Simulation summary

a-InGaO (In:Ga = 3:1), O atom (bonded to 3 In and 1 Ga at 1.90 to 2.33 Å), no defects, quench #3 by LAK on r2SCAN geometries (remark: such values missed their lab check; a learned potential made the glass) -> quadrupole coupling C_Q of ¹⁷O -1.64 MHz
a parallel bilayer of SnSe2 on ZrSe2 in AbC AbC stacking, sites lettered from the bottom, anions in capitals, strained to a common lattice by rev-vdW-DF2 with spin-orbit coupling (remark: not checked against measurements) -> calculated band gap 0.23 eV
alpha-Al2O3 in R-3c, C on Al's site next to F on O's site, charge 0, C1 symmetry, local vibrational mode: the 2nd highest of 2 by r2SCAN (remark: its lab check passed, but had no case like this; may lie within the host's longitudinal optical band) -> harmonic wavenumber 892 cm-1, harmonic wavenumber (¹⁸O in place of ¹⁶O at a nearby O) 887 cm-1
an extra Zn atom in amorphous ZrO2, charge 0, mean over cells' lowest sites by DD-PBE0 on r2SCAN geometries (remark: not checked against measurements; a learned potential made the glass; charge or spin leaves the guest in some cells) -> solution energy (against a free Zn atom) 0.50 eV
gaseous GeMe3(CH2Ph), name: (benzyl)trimethylgermane by binary-encounter-Bethe (BEB) theory on Hartree-Fock orbitals with an ωB97M-V threshold (remark: not checked against measurements) -> total electron-impact ionization cross section at 10 eV 0.568 Å², total electron-impact ionization cross section at 12 eV 1.62 Å², total electron-impact ionization cross section at 15 eV 4.01 Å², total electron-impact ionization cross section at 20 eV 9.98 Å², total electron-impact ionization cross section at 30 eV 18.7 Å², total electron-impact ionization cross section at 50 eV 25.8 Å²
monoclinic ZrO2, Ti_Zr, charge -2, spin 1, about C1 symmetry, nucleus: Zr with 7 O at 1.98 to 2.32 Å, 3.93 Å from the atom with the most spin by PBEsol on HSE06 geometries (remark: hardly checked against measurements for such a metal; the isotropic part is numerically unsure by about 3 MHz; the isotropic part lacks core polarization) -> isotropic ⁹¹Zr hyperfine coupling a 2.14 MHz
H_i near the o-Hf0.5Zr0.5O2(100)/a-SiO2 interface, within amorphous SiO2, 2.7 Å off interface 2, attached to 1 O in charge state q = +1, to 1 Si and 1 Zr in charge state q = -1 by HSE06 (remark: one site in one model) -> net spin moment (charge state +1) 0.00 μB, length of the H atom's shortest bond, to O (charge state +1) 0.964 Å, intrinsic atomic orbital (IAO) charge of the H atom (charge state +1) 0.41 e
orthorhombic C1 N4 Si2 in No. 41, F_i, with Δμ_F = -3.57 eV relative to the elemental phase by r2SCAN with HSE06 band edges (remark: a lower state may be missing; the host itself is unstable; the chemical potentials are unsure; not checked against measurements) -> formation energy with Fermi level at valence band top (charge +1) 3.26 eV, formation energy with Fermi level at valence band top (charge -1) 4.20 eV, formation energy with Fermi level in mid gap 1.32 eV
O at an interstitial site in amorphous In-Ga-Zn oxide (In:Ga:Zn = 3:1:2 at. ratio), where the defect of charge 0 is a peroxide species, first O coordinated to Ga at 1.89 Å and In at 2.25 Å, second to In at 2.29 and 2.31 Å by HSE06 (relaxed in HSE06) (remark: a learned potential made the glass; not checked against measurements, and a related check on crystals missed; one site in one model; a lower form of another sort isn't counted) -> transition level below conduction band (0/-1) -0.17 eV, transition level below conduction band (-1/-2) 1.71 eV, transition level above valence band (0/-1) 2.39 eV, transition level above valence band (-1/-2) 0.51 eV
4H-SiC, (H_i + C_i) complex, most stable geometry for each charge state by DD-r2SCAN (remark: not checked against measurements) -> transition level above valence band (+1/0) 1.36 eV, pressure coefficient of the transition level's height above the valence band (+1/0) 7 meV/GPa, pressure coefficient of the transition level's depth below the conduction band (+1/0) -4 meV/GPa
3C-GaP, P_i, charge 0, spin 1/2, about Cs symmetry, nucleus: Ga with 4 P at 2.24 to 2.40 Å, 2.24 Å from the atom with the most spin by HSE06 -> net spin on the atom (in its Voronoi cell) 0.010 electrons, net s spin on the atom (in its PAW sphere) -0.004 electrons, net p spin on the atom (in its PAW sphere) -0.012 electrons, net d spin on the atom (in its PAW sphere) 0.017 electrons
reaction Ni(dmap)* + H* → Ni* + Hdmap* on Ni/Si-terminated NiSi(111), Hdmap: 1-dimethylamino-2-propanol, dmap: 1-dimethylamino-2-propoxide by RPBE//rev-vdW-DF2 (remark: this method puts whole depositions too far uphill) -> reaction energy (each species adsorbed separately) 1.65 eV
the gas-phase dissociation WO(OH)2 → WO(OH) + OH by ωB97M-V//ωB97X-D3(BJ) (remark: not checked against measurements) -> bond dissociation energy at 0 K 5.36 eV
CH3CO adsorbed on Ru/Si-terminated CsCl-type RuSi(110) by rev-vdW-DF2 -> shortest bond from adsorbate C to surface Ru 2.05 Å, shortest bond from adsorbate O to surface Ru 2.23 Å, C-H bond length within the adsorbate 1.10 Å, C-C bond length within the adsorbate 1.50 Å, C-O bond length within the adsorbate 1.26 Å
the gas-phase dissociative ionization e⁻ + InCl(NMe2) → In(NMe2) + Cl⁺ + 2 e⁻ by B2GP-PLYP-D3(BJ)//ωB97X-D3(BJ) (remark: not checked against measurements) -> thermochemical threshold energy at 0 K 15.25 eV
TiO2 in the anatase structure with Ti-site substitution of 4 Te per 8 f.u., P1, one SQS, σij = 0, ideal anatase frame with a ≤ b by LDA (remark: not checked against measurements; the anatase cell is partly reconstructed; functionals give different forms of the anatase cell; the cell is polar, so this may be a frozen ferroelectric's response; includes local shifts around the defects) -> ionic polarization from formal charges 31.1 μC/cm²